{"formula": "ordered Ge0.2Si0.8C", "sg": "Cm, #8", "case": "+3% isotropic strain within the (100) plane", "xc": "r2SCAN", "remark": "doubtful", "strain energy Es [meV per atom]": 19.31}
{"formula": "ordered Sr0.5Ca0.5CuSb", "sg": "P-3m1, #164", "case": "uniaxial strain ∥ [0001]: +2%", "xc": "PBE", "strain energy Es [meV per atom]": 1.616, "uniaxial tensile stress (negative in compression) [GPa]": 1.030}
{"formula": "alpha-sodium metaaluminate", "sg": "R-3m, #166", "case": "uniaxial strain ∥ [1-100]: +0.5%", "xc": "PET-OMat-S (machine-learned potential)", "strain energy Es [meV per atom]": 0.189, "uniaxial tensile stress (negative in compression) [GPa]": 1.310}
{"formula": "ordered TiSe0.25S1.75", "case": "free-standing 2D crystal, +1.5% uniaxial strain along the shortest lattice vector, other dimensions fixed", "xc": "PBEsol", "remark": "doubtful: the cells may differ in a second way, such as a distortion that only some of them made, so their differences needn't come from the stated change", "strain energy Es [meV per atom]": 0.882, "uniaxial stress as force per unit width (positive for tension) [N/m]": 1.034}
{"formula": "ordered Ta0.6Nb0.4C", "sg": "C2/m, #12", "case": "uniaxial strain ∥ [010]: -1%", "xc": "PET-OMAD-S (machine-learned potential)", "strain energy Es [meV per atom]": 1.209, "uniaxial tensile stress (negative in compression) [GPa]": -3.420}
{"formula": "ordered Ge0.75Si0.25", "sg": "P3m1, #156", "case": "uniaxial strain ∥ [11-20]: +3.6%", "xc": "Tersoff (force field)", "strain energy Es [meV per atom]": 12.51, "uniaxial tensile stress (negative in compression) [GPa]": 5.051}
{"formula": "Ga5N2As3", "sg": "C2, #5", "case": "-3% biaxial strain parallel to (100), zero out-of-plane strain", "xc": "PBEsol", "strain energy Es [meV per atom]": 24.54, "average in-plane normal stress (+ tensile, − compressive) [GPa]": -8.040}
{"formula": "ordered InP0.5As0.5", "sg": "P-4m2, #115", "case": "[001] axis strained by +4.5%, remaining dimensions unchanged", "xc": "LDA", "strain energy Es [meV per atom]": 14.47, "uniaxial tensile stress (negative in compression) [GPa]": 3.885}
{"formula": "ZrRuN2", "sg": "R-3m, #166", "case": "+2% biaxial strain parallel to (0001), zero out-of-plane strain", "xc": "PET-OMAD-S+D3(BJ) (machine-learned potential)", "strain energy Es [meV per atom]": 20.19, "average in-plane normal stress (+ tensile, − compressive) [GPa]": 14.57}
{"formula": "LiAg2", "sg": "P-62m, #189", "case": "uniaxial strain ∥ [1-100]: -2.4%", "xc": "PBE", "strain energy Es [meV per atom]": 2.172, "uniaxial tensile stress (negative in compression) [GPa]": -1.405}
{"formula": "ZrCuPb2", "sg": "P4/nmm, #129", "case": "+1.2% isotropic strain within the (001) plane", "xc": "EAM (force field)", "remark": "doubtful: it relaxed to a cell whose proportions differ from the given one's by over 8%", "strain energy Es [meV per atom]": 1.448, "average in-plane normal stress (+ tensile, − compressive) [GPa]": 0.787}
{"formula": "ordered Sn0.5GeSi1.5N4", "sg": "Pm, #6", "case": "uniaxial strain ∥ [100]: -1%", "xc": "PBEsol", "strain energy Es [meV per atom]": 0.734, "uniaxial tensile stress (negative in compression) [GPa]": -1.823}